Simulation summary

defect chalcopyrite cadmium indium telluride(100) slab in I-4, tetragonal; r²SCAN+rVV10; surface energy: 0.5 J/m²